DFT results

formula; case; method; remark; result
a-In-Ga-O (cation ratio In:Ga = 1:2); "In atom (with a share of the trapped electrons; neighbours O at 2.06, 2.18, 2.21 and 2.35 Å; nearest metal In at 2.77 Å; 3.78 Å from the defect) at interstitial H (charge -1; as a hydroxyl; nearest metals Ga at 2.3 Å, Ga at 2.5 Å, In at 2.7 Å, Ga at 2.9 Å and In at 3.1 Å)"; LAK ΔSCF on r2SCAN geometries; "not checked against measurements; a learned potential made the glass; metals trap two of the electrons, and in HSE06 such forms are almost never as stable as charge +1; without the cell's charged background, about 0.2 eV higher per unit of positive charge"; In 3d XPS binding energy shift vs. the mean over In atoms in the defect-free film -0.39 eV
uncovered (110) face of tungsten; Cl atom (bonded to Mo, and to 2 W of the surface) of intact adsorbed MoO2Cl2, coverage 0.88 per nm²; r2SCAN+rVV10; "partly dissociated, with a bond stretched by over 18%; at best metastable, as a reacted form is lower"; "internuclear distance of the chlorine-molybdenum bond 2.63 angstrom; shortest Cl–W bond length to the surface 2.54 angstrom; length of the longest bond from chlorine to surface tungsten 2.73 angstrom; z − z(top heavy atom of the adsorbate-free surface) 2.3 angstrom"
(0001) face of ruthenium with atomic oxygen adsorbed in one of every four hcp hollows (2×2 periodicity); reaction aniline → C6H6N* + H* (by C-H scission, on the surface's metal atoms), 1.01 nm² cell; r2SCAN+rVV10; -; "d_TS(C–H) of the bond cleaved in the reaction 1.61 angstrom; TS imaginary frequency (lower bound) 868 cm-1; ΔE_ZPE of the transition state with respect to the isolated reactants -0.11 eV"
a-InGaZnO (In:Ga:Zn = 2:1:1); "In atom (bonded to 5 O; to 6 O without the defect; 2.34 Å from the defect) at an O vacancy holding one H (charge +1; as H on metal; the missing O was bonded to 2 In and 2 Zn; nearest metals Zn at 1.8 Å, Zn at 2.0 Å, In at 2.3 Å, In at 2.6 Å and Ga at 3.4 Å)"; DFT (r2SCAN); "such values missed their lab check, which had only other elements; a learned potential made the glass"; "C_Q(¹¹⁵In) 319 MHz; EFG asymmetry parameter η 0.51"
H₂O adsorbed on the Si-terminated Mo₅Si₃(110) surface; -; detailed balance with unit sticking on r2SCAN+rVV10//rev-vdW-DF2; the same calculation in rev-vdW-DF2 missed its lab check on binding energies; "log10 of the thermal desorption rate constant k_des in s⁻¹ at 200 °C 10.1; log10 of the thermal desorption rate constant k_des in s⁻¹ at 300 °C 10.9; log10 of the thermal desorption rate constant k_des in s⁻¹ at 400 °C 11.5"
thermal ALD of Al₃Ta on Al-terminated Al₃Ta(110) using TaBr₅, AlCl₃ and H₂ in sequence; doses: 10 Pa for 2 s then 100 Pa for 10 s then 100 Pa for 10 s, with 5 s purges; a mean-field microkinetic model on optB88-vdW//rev-vdW-DF2 (worse than guessing on published processes); "this model missed its lab check; saturation is unsure, as dense layers rebuild the surface; no growth of Al3Ta; that may be false, as this functional puts deposition too far uphill"; "net growth per cycle (GPC) of Al at 300 °C 0.00 atoms/nm²; net growth per cycle (GPC) of Ta at 300 °C 0.00 atoms/nm²; net growth per cycle (GPC) of Al at 400 °C -0.015 atoms/nm²; net growth per cycle (GPC) of Ta at 400 °C 0.00 atoms/nm²"
polar Pca2_1 Hf₀.₅Zr₀.₅O₂(001) slab between the (110) faces of two molybdenum electrodes shorted together; 10 cation planes thick, ordered alloy, bcc Mo strained to fit the film, abrupt single-domain model, polarization counted from cubic fluorite; LDA on r2SCAN+rVV10 geometries; the same calculation in HSE06 missed its lab check; "electron SBH at the interface on the tail side of the polarization vector 1.34 eV; E_C − E_F at the interface that the polarisation points towards 1.16 eV; hole barrier height for polarization directed away from the interface 2.64 eV; hole Schottky barrier height with polarization pointing toward the interface 2.83 eV"
gas-phase dissociation MoCpMe2 → MoCpMe + CH3; -; r2SCAN-D4//ωB97X-D3(BJ); "not checked against measurements; a ground state's spin is unsure"; bond dissociation energy at 0 K 2.24 eV
borosilicate glass with a 4:15 molar ratio of boron to silicon (model composition Si₃₀B₈O₇₂); reaction B-O + NH3 → B-NH2 + H-O of one molecule with one B-O bond, lowest found in a search over such bonds; r2SCAN+rVV10; "barely checked against measurements; the glass is a bond-switching model; probably about 0.2 eV too low, to judge by coupled cluster on molecules"; ΔE‡ (relative to the separated gas molecule and glass) 0.29 eV
an isolated pair of neutral Fe and Ba atoms; lowest electronic state found, head-on collision, by centre-of-mass energy; scalar-relativistic PBE0; not checked against measurements; "closest-approach distance at 1000 eV 0.624 angstrom; closest-approach distance at 3000 eV 0.4487 angstrom"
InGaZnO₄ (amorphous, quench rate = 3 K/ps); "Zn atom (with a share of the trapped electrons; neighbours O at 1.93, 2.05 and 2.20 Å; nearest metal Ga at 2.39 Å; 4.01 Å from the defect) at interstitial H (charge -1; as a hydroxyl; nearest metals Ga at 2.4 Å, Zn at 2.5 Å, Zn at 2.6 Å, In at 2.7 Å and In at 2.8 Å)"; LAK on r2SCAN geometries; "such values missed their lab check; a learned potential made the glass; metals trap two of the electrons, and in HSE06 such forms are almost never as stable as charge +1; includes a lasting rearrangement of the glass"; "C_Q (e²qQ/h) of ⁶⁷Zn -26.0 MHz; EFG asymmetry parameter η 0.76"
reaction of TaI₅ with HCl to form TaClI₄ and HI in the gas phase; -; transition-state theory with Eckart tunneling on PW6B95-D3(BJ)//ωB97X-D3(BJ); the same calculation in ωB97M-V missed its lab check on rates; "log10 rate constant (cm3 molecule-1 s-1, 100 °C, high-P limit) -15.1; log10 rate constant (cm3 molecule-1 s-1, 200 °C, high-P limit) -14.7; log10 rate constant (cm3 molecule-1 s-1, 300 °C, high-P limit) -14.4; log10 rate constant (cm3 molecule-1 s-1, 400 °C, high-P limit) -14.1"
single Co adatom on Cu(100) with Sn in a quarter of its top layer; -; RPBE; "the same calculation in r2SCAN+rVV10 missed its lab check on metal adatoms; the adatom is metastable, as it's lower once it enters or rearranges the surface; the added element's arrangement is assumed"; adsorption energy relative to the free atom (negative = bound) -2.416 eV
aqueous cleavage of the Hf-O bond of Hf(OH)3-OAl(OH)2(H2O) (a cluster model of doped or mixed HfO2) by HF; 3 further explicit waters, etchant at 1 mol/L, a path on which the metal first binds the new group; ωB97M-V/C-PCM//B3LYP-D4; "this method missed its lab check; includes the metal's uptake of water; the metal may hold too few waters; forms with a further bridge, which can be much lower, were left out"; "Gibbs free energy of association of the separated reactants into the reactant complex at 25 °C -108.4 kJ/mol; relative Gibbs energy of TS1 (Hf-F formation, 25 °C, separated reactants taken as zero) -65.1 kJ/mol; Gibbs free energy of the intermediate (bond intact, new non-water ligand on the metal) relative to the separated reactants at 25 °C -152.1 kJ/mol; ΔG of TS2 vs. separated reactants (Hf–O cleavage, 25 °C) -91.2 kJ/mol; product-complex free energy at 25 °C, referenced to the free reactants -147.3 kJ/mol"
Co/Si-terminated CoSi(100) with one Co atom 3.0 Å below the surface replaced by Mg; -; RPBE on rescaled rev-vdW-DF2 geometries; "the same calculation in rev-vdW-DF2 missed its lab check on pure metals; the clean slab may be magnetic"; energy to replace one cobalt atom with magnesium, using solid magnesium and ferromagnetic solid cobalt as reservoirs 1.85 eV
c-boron phosphide; substitutional C impurity at the P site, charge -1, no free-carrier scattering; PBEsol (partly with r2SCAN force constants) + T-matrix and Boltzmann transport; "the same calculation in r2SCAN missed its lab check on dopants that give free carriers; from a small supercell, whose images affect the defect strongly"; "κ_ph (T = 300 K, n_def = 1 × 10¹⁷ cm⁻³) 495 W/(m·K); lattice thermal conductivity κ_L (300 K, 1e18 defects/cm³) 493 W/(m·K); k_L (300 K, defect conc. 1e19 cm⁻³) 476 W/(m·K); lattice contribution to the thermal conductivity at 300 K with 1 × 10²⁰ defects per cm³ 372 W/(m·K); lattice thermal conductivity at 300 K for a defect concentration of 1 × 10²¹ cm⁻³ 182 W/(m·K)"
aq. reaction producing HCl + Si(NH₂)(SiH₃)₃ from NH₃ + SiCl(SiH₃)₃; undissociated molecules at 1 mol/L in pure water, no explicit solvent; PBE0-D3(BJ)/SMD//B3LYP-D4; checked against only a few measurements; reaction Gibbs energy Δ_rG at 25 °C 58.5 kJ/mol
*Al(C₂H₅)I₂ → *Al(C₂H₅)I + *I on Al₃Ti(110) (Al-terminated); -; optB88-vdW//rev-vdW-DF2; the same calculation in rev-vdW-DF2 missed its lab check; "intrinsic activation energy of the surface step, from the adsorbed reactant 0.05 eV; transition-state level on the energy profile, with the gas-phase reactant as zero -2.01 eV"
one Zr atom on free-standing monolayer h-BN with a single B vacancy whose 3 rim atoms are replaced by O; at its deepest site; r2SCAN+rVV10; -; "distance of the atom from the monolayer mid-plane 1.24 angstrom; atoms-in-molecules (AIM) charge on Zr 1.45 e; local magnetic moment on the Zr atom from Hirshfeld partitioning 0.31 μB; net spin moment 0 μB; r_min(Zr–O) 1.92 angstrom; r_min(Zr–B) 2.27 angstrom"
the reaction HN(CH3)2* → N(CH3)2* + H* on Si-terminated tetragonal MoSi2(112); -; rev-vdW-DF2; this method missed its lab check; "intrinsic activation energy of the surface step, from the adsorbed reactant 0.99 eV; transition-state level on the energy profile, with the gas-phase reactant as zero -0.43 eV"
the reaction MoOF4* + BH2* → MoOF3* + BH2F* on Mo(110); -; rev-vdW-DF2; this method puts whole depositions too far uphill; reaction energy at infinite separation of the adsorbed species -0.32 eV
HfSiO₄ with an amorphous structure; one N2 molecule, at one cell's bottleneck, in a ring of 2 Hf, 6 Si and 8 O atoms, centred 1.5 Å from the nearest atom of the undisturbed glass, closest contact N to O 2.46 Å, at the transition state; r2SCAN+rVV10; "a learned potential made the glass; bonds of the glass change"; "q_Bader(molecule) -0.03 e; molecular bond length 1.113 angstrom; Δr_max of the host atoms 1.26 angstrom; glass strain energy 0.61 eV; strain energy remaining after removal of the gas 0.26 eV"
aqueous reaction in which water splits the Si-O bond of the Sn-silicate cluster Si(OH)₃-OSn(OH)₃; 3 further explicit waters, in pure water, associative path; ωB97M-V/SMD//B3LYP-D4; "this method missed its lab check; the metal has fewer neighbors than in many solids, so may react far more easily than its film; the metal may hold too few waters; forms with a further bridge, which can be much lower, were left out"; "gas-phase electronic contribution to the activation free energy at 25 °C 72.2 kJ/mol; solvation contribution to the Gibbs free energy of activation (implicit solvent, 25 °C) -4.5 kJ/mol; ZPE part of the Gibbs barrier (25 °C) -6.2 kJ/mol; finite-temperature enthalpy correction to the Gibbs free energy barrier (without ZPVE) at 25 °C -3.4 kJ/mol; contribution of the entropy of activation to ΔG‡ at 25 °C (−TΔS‡) 6.8 kJ/mol"
gaseous Co(C2H4)2⁻; triplet, anion of: bis(ethylene)cobalt; ωB97X-D3(BJ); -; zero-point vibrational energy (ZPVE) 2.789 eV